At the r2SCAN+rVV10 level, the reaction SnH4(g) → SnH3* + H* (dissociative adsorption) at two neighbouring atoms of a step's edge (bare Si and bare Si) on otherwise H-covered Si(001)-2×1 with unrebonded SB steps (4.73 nm² cell) (remark: not checked against measurements) shows an adsorption energy of the reactant before it reacts (negative values mean binding) of -0.25 eV and a ΔE_rxn from the separated reactants to the product of -2.61 eV.
At the HSE06-D3(BJ)//r2SCAN+rVV10 level, the reaction O-H* + SiH3(NiPr2) → O-SiH2(NiPr2)* + H2 (first ligand exchange) on (101)-oriented alpha-cristobalite SiO2 with a silanol number of 4.9 OH/nm2 (all single silanols) (1.63 nm² surface cell) (remark: not checked against measurements) shows a ΔE_ads of the pre-reaction complex (negative when bound) of -0.87 eV, an overall reaction energy ΔE (isolated reactants → isolated products) of -1.44 eV, a reaction energy at the best site found, after byproduct desorption and relative to the separated reactants of -1.60 eV, a ΔE (separated reactants → adsorbed products, before desorption) of -1.53 eV and an energy required to desorb the gaseous product of 0.09 eV.